Computed values

Compound & System & Method & Remark & Net Rh growth per cycle (100 °C) [atoms/nm²] & Net Rh growth per cycle (200 °C) [atoms/nm²] & Net Rh growth per cycle (300 °C) [atoms/nm²] \\
\hline
thermal ALD of Rh on Rh(100) using Rh(acac)(cod) and NH₃ & doses: 10 Pa for 2 s then 100 Pa for 10 s, with 5 s purges, acac: acetylacetonate, cod: 1,5-cyclooctadiene & a mean-field microkinetic model on optB88-vdW//rev-vdW-DF2 (worse than guessing on published processes) & this model missed its lab check; the model has no sink for the precursor's carbon, so any that stays limits growth; saturation is unsure, as dense layers rebuild the surface; no growth of Rh, with solid C favoured; that may be false, as this functional puts deposition too far uphill & 0.00 & 0.00 & 0.00 \\